Computed values

CdBeS2 (space group Pna21) by HSE06 → ΔHf -0.9 eV/atom
trigonal Lu3P2Se (space group P-3m1) by r2SCAN → density ρ 8.60 g/cm^3, decomposition energy ΔEd (compound minus competing phases) -8 meV per atom, cohesive energy Ec 5.61 eV/atom, density of states at the Fermi level 0.19 per eV per atom